{"formula": "Ag4CdGe2S7", "sg": "Cc", "case": "chlorine replacing sulfur (ClS) (site 6 of 7), on 1 of 14 sublattice sites", "xc": "r2SCAN", "calculated width of the largest electronic gap close to EF [eV]": 0.431, "calculated energy gap between occupied and unoccupied states [eV]": 0.431}
{"formula": "chalcopyrite CuGaS2", "case": "ruthenium replacing copper (RuCu), on 1 of 10 sublattice sites", "xc": "r2SCAN", "calculated width of the largest electronic gap close to EF [eV]": 0.957, "calculated energy gap between occupied and unoccupied states [eV]": 0.957, "measured": "undoped CuGaS2 (chalcopyrite, I-42d): band gap = 2.5 eV (298 K)"}
{"formula": "ScIn2AlN4", "sg": "P2/m", "case": "germanium replacing aluminum (GeAl), on 1 of 4 sublattice sites", "xc": "r²SCAN+D3(BJ)", "calculated width of the largest electronic gap close to EF [eV]": 0.439, "calculated energy gap between occupied and unoccupied states [eV]": 0.000}
{"formula": "La2OS2", "sg": "Ibam", "case": "chlorine replacing oxygen (ClO), on 1 of 6 sublattice sites", "xc": "LDA", "calculated width of the largest electronic gap close to EF [eV]": 0.846, "calculated energy gap between occupied and unoccupied states [eV]": 0.000}
{"formula": "Li5PS", "sg": "P4/mmm", "case": "neutral phosphorus-site vacancy (VP), 56-atom simulation cell", "xc": "vdW-DF3-opt1", "calculated width of the largest electronic gap close to EF [eV]": 0.967, "calculated energy gap between occupied and unoccupied states [eV]": 0.000}
{"formula": "FeOBr", "sg": "P2/c", "case": "neutral oxygen self-interstitial (O_{i}), 24-atom simulation cell", "xc": "SOGGA11", "calculated width of the largest electronic gap close to EF [eV]": 0.241, "calculated energy gap between occupied and unoccupied states [eV]": 0.241}
{"formula": "M-type GdTaO4", "case": "lutetium replacing tantalum (LuTa), on 1 of 4 sublattice sites", "xc": "HISS", "calculated width of the largest electronic gap close to EF [eV]": 3.573, "calculated energy gap between occupied and unoccupied states [eV]": 2.759, "total magnetic moment per cell [μ_B]": 26, "highest spin moment of any atom [μ_B]": 6.943}
{"formula": "AsS2", "sg": "P21", "xc": "M06-2X", "calculated width of the largest electronic gap close to EF [eV]": 4.600, "calculated energy gap between occupied and unoccupied states [eV]": 4.600}